First-principles data

- Fr₂TeS₂ (Cmc2₁, #36): PBEsol (remark: doubtful) relative permittivity ε_r (electronic contribution, averaged over directions) 6.046, n_avg (long-wavelength limit, mean over directions) 2.459
- Mg₂Al₂S₃Te₂ (P-3m1, #164): r²SCAN+rVV10 calculated min. direct gap 3.238 eV
- Ta₆CoSn₂ (P31m, #157), Bi incorporated on the Sn sublattice, 1 in every 6 substituted: r2SCAN substitutional energy 1.27 eV
- Hf₃ZrO₈ (P-42m, #111): HSE06 calculated energy gap 5.66 eV
- KNaTaNbS₆ (P1, #1): PBEsol theoretical density 3.965 g/cc, nearest-neighbor distance averaged over all atoms 2.467 Å, unit cell dimension a 5.698 Å, lattice parameter b 6.231 Å, unit-cell parameter c 6.232 Å, mean Nb–neighbor distance (5 nearest neighbors) 2.369 Å
- RuCo₆ (R-3m, #166): PBEsol formation energy per atom 0.11 eV per atom
- SrRhGe₃ (I4mm, #107): PET-OMat-S (machine-learned potential) Hill shear modulus 27.43 GPa, modulus of elasticity (Hill average) 73.61 GPa, elastic stiffness coefficient c11 103.9 GPa, elastic stiffness coefficient c12 65.28 GPa, elastic stiffness coefficient c13 62.26 GPa, elastic stiffness coefficient c33 111.8 GPa
- antiperovskite MgCo₃C, Pb incorporated on the Mg sublattice, 1 in every 8 substituted: LDA (remark: doubtful) electronic density of states near the Fermi level (within about 0.4 eV) 1.095 states/eV per atom, net spin magnetic moment per cell 4.918 Bohr magnetons